DFT results

interface between Rh(001) and MgCO₃(101̄4) (calcite structure) | r2SCAN+rVV10 | interlayer distance at the interface: 2.03 angstrom
interface between RuAl(110) and CaZrO₃(001) (orthorhombic perovskite structure) | r2SCAN+rVV10 | interlayer distance at the interface: 2.25 angstrom
interface between Au(001) and MgTiO₃(101̄4) (ilmenite structure) | r2SCAN+rVV10 | interlayer distance at the interface: 1.79 angstrom
interface between In(101) and Ta₂O₅(110) (B-type pentoxide structure) | r2SCAN+rVV10 | interlayer distance at the interface: 2.25 angstrom
interface between Au(111) and ZrO₂(110) (polar orthorhombic hafnia structure) | r2SCAN+rVV10 | interlayer distance at the interface: 2.36 angstrom
Ni(111) on MgO(001) (rock salt structure) | r2SCAN+rVV10 | interlayer distance at the interface: 2.41 angstrom
interface between V(110) and ThO₂(111) (fluorite structure) | r2SCAN+rVV10 | interlayer distance at the interface: 1.45 angstrom
interface between Pt(111) and Y₂SiO₅(001) (X2 oxyorthosilicate structure) | r2SCAN+rVV10 | interlayer distance at the interface: 2.20 angstrom
interface between Ir(111) and BaO-terminated BaTiO₃(001) (cubic perovskite structure) | r2SCAN+rVV10 | interlayer distance at the interface: 3.37 angstrom
interface between Co(0001) and CaSnO₃(001) (orthorhombic perovskite structure) | r2SCAN+rVV10 | interlayer distance at the interface: 1.24 angstrom
interface between Ir(111) and La₂SiO₅(1̄01) (X1 oxyorthosilicate structure) | r2SCAN+rVV10 | interlayer distance at the interface: 2.08 angstrom
interface between Ag(111) and ZrO₂(001) (baddeleyite structure) | r2SCAN+rVV10 | interlayer distance at the interface: 2.11 angstrom
Ni(111) on LiNbO3(11−20) (lithium niobate structure) | r2SCAN+rVV10 | interlayer distance at the interface: 1.38 angstrom
interface between Rh(111) and LaAlO₃(101̄4) (rhombohedral perovskite structure) | r2SCAN+rVV10 | interlayer distance at the interface: 1.96 angstrom
interface between TiN(001) and LiYF₄(112) (scheelite structure) | r2SCAN+rVV10 | interlayer distance at the interface: 1.96 angstrom
interface between W(110) and BaWO₄(001) (scheelite structure) | r2SCAN+rVV10 | interlayer distance at the interface: 1.43 angstrom
interface between Mo(110) and YAlO₃(100) (orthorhombic perovskite structure) | r2SCAN+rVV10 | interlayer distance at the interface: 1.86 angstrom
interface between Ag(111) and ZnTiO₃(0001) (ilmenite structure) | r2SCAN+rVV10 | interlayer distance at the interface: 2.15 angstrom
interface between Ga(010) and LaAlO₃(112̄0) (rhombohedral perovskite structure) | r2SCAN+rVV10 | interlayer distance at the interface: 1.81 angstrom
interface between W(110) and ZrSiO₄(100) (zircon structure) | r2SCAN+rVV10 | interlayer distance at the interface: 1.98 angstrom
interface between Os(0001) and HfO₂(1̄11) (baddeleyite structure) | r2SCAN+rVV10 | interlayer distance at the interface: 1.59 angstrom
interface between Zn(0001) and Y₂SiO₅(001) (X2 oxyorthosilicate structure) | r2SCAN+rVV10 | interlayer distance at the interface: 2.40 angstrom
interface between Hf(0001) and SrHfO₃(001) (orthorhombic perovskite structure) | r2SCAN+rVV10 | interlayer distance at the interface: 1.33 angstrom
interface between Os(0001) and MgO(110) (rock salt structure) | r2SCAN+rVV10 | interlayer distance at the interface: 2.17 angstrom